When Ba₂ZnCoO₂Te₂ in P3m1 is calculated with r2SCAN+rVV10 shifted to the HSE06 gap, the long-wavelength refractive index is 2.26, the electronic dielectric constant is 5.12, the index of refraction at 589 nm is 2.39, the double refraction at long wavelengths is 0.195, the optical birefringence at 589 nm is 0.276 and the optical absorption edge at 1 μm⁻¹ (direct transitions only) is 2.82 eV.